Simulation summary

Crystal, Symmetry, Case, Functional, Remark, Substitution energy [eV]
triclinic Pb7SnS6Se2, P-1, "Bi on the Pb site (BiPb) (next to 5 S and 1 Se), 1 out of 14", SevenNet-0 (machine-learned potential), -, 0.4
trigonal Au6GeBi2, P-3, "Mn on the Bi site (MnBi), 1 out of 6", DFT (PBEsol), -, 0.8
triclinic Cu2C3S3, P-1, "B on the C site (BC) (site 3 of 3), 1 out of 12", r2SCAN meta-GGA, -, -0.2
B4N3P, Amm2, "C substituting for P, 1 in 8", DFT (PBEsol), -, -2.9
K2PbO3, Cmc21, "N substituting for O (next to 2 Pb), 1 in 18", r2SCAN+rVV10, doubtful: it includes the strain energy of another functional's geometry, 4.7
epsilon-cobalt monosilicide, -, "Be on the Co site (BeCo), 1 out of 16", PET-OMat-S (machine-learned potential), -, 1.9
rhombohedral PtAg4, R-3m, "Au on the Ag site (AuAg) (next to 12 Ag), 1 out of 28", PET-MAD-S 1.6 (machine-learned potential), -, -0.2
NaCl-type magnesium selenide, -, "Sn on the Se site (SnSe), 1 out of 27", r2SCAN+D3(BJ), doubtful: it includes the strain energy of another functional's geometry, 5.2
thortveitite-type In2Ge2O7, C2/m, "Pt substituting for Ge, 1 in 6", DFT (PBEsol), doubtful, 5.9
CaRh2Si2, I4/mmm, "Ga substituting for Si, 1 in 10", optB88-vdW, doubtful: it includes the strain energy of another functional's geometry, 0.4
ZrMo2O8, C2/m, "Hf substituting for Zr, 1 in 4", r2SCAN+rVV10, "doubtful: the cells may differ in a second way, such as a distortion that only some of them made, so their differences needn't come from the stated change", 0.1
SrCu7O12, Im-3, "N substituting for O, 1 in 24", SevenNet-0 (machine-learned potential), -, 3.4
Co2Al2Si, P-3m1, "In substituting for Al, 1 in 12", DFT-LDA, doubtful: it includes the strain energy of another functional's geometry, 1.3
PtPdCuSn, I-4m2, "Ag substituting for Pt, 1 in 8", SevenNet-0 (machine-learned potential), -, 0.9
orthorhombic BaBi2O6, Fddd, "Mo on the Bi site (MoBi), 1 out of 8", WC, doubtful: it includes the strain energy of another functional's geometry, -4.3
Ti2AlC MAX phase, -, "Sb on the Al site (SbAl), 1 out of 8", HSE06 hybrid DFT, -, -0.5